First-principles data

Q: What does r²SCAN give for trigonal potassium sodium oxide KNa5O3 (space group P-3m1, No. 164)?
A: The atomic volume is 15.3 Å³ per atom.

Q: What does r²SCAN give for rhombohedral intermetallic YFe2Co3 (space group R3m, No. 160)?
A: The density is 7.52 g/cm³, the E_hull (compound itself excluded from the hull) is 161 meV/atom, the crystal binding energy relative to isolated atoms is 4.63 eV/atom and the electronic density of states at the Fermi level N(EF) is 0.77 per eV per atom.

Q: What does PBE give for Nb5Ni4As4 (space group I4/m)?
A: The bulk modulus B is 189 GPa.

Task: estimate the r²SCAN result for trigonal gadolinium yttrium hydride GdY2H4 (space group P3m1, No. 156).
Answer: formation energy from the elements -0.64 eV/atom